DFT results

Compound; Symmetry; Case; Method; Result
Pb2Ti3O8; C2/m; gap: HSE06, wavelength: 589, thickness: 500; HSE06 (with r2SCAN's spin-orbit coupling added); "calculated band gap including spin-orbit coupling 2.86 eV; calculated difference between the minimum direct and fundamental band gaps including spin–orbit coupling 0.22 eV"
tantalum nickel selenide Ta2Ni3Se8; Pbam, orthorhombic; temperature: 300, carriers: holes, doping: 19; r2SCAN's bands with HSE06's correction to the gap (with spin-orbit coupling); calculated band gap including spin-orbit coupling 0.85 eV
zirconium vanadium oxide Zr11VO24; P1, triclinic; -; HSE06; calculated band gap including spin-orbit coupling 3.40 eV
half-Heusler RhSnTa; -; temperature: 600, carriers: holes, doping: 19; r2SCAN's bands with HSE06's correction to the gap (with spin-orbit coupling); calculated band gap including spin-orbit coupling 1.52 eV
silver zinc gallium sulfide AgZnGaS3; C222, orthorhombic; temperature: 300, carriers: holes, doping: 19; r2SCAN's bands with HSE06's correction to the gap (with spin-orbit coupling); calculated band gap including spin-orbit coupling 2.08 eV
ordered Rb0.8Na0.2NbO3; Pm, monoclinic; -; r2SCANh; "calculated band gap including spin-orbit coupling 3.04 eV; volumetric mass density 5.26 g/cm3; decomposition energy ΔEd (compound minus competing phases) 35 meV per atom"
Hf7TiO16; P-1; -; HSE06; calculated band gap including spin-orbit coupling 4.57 eV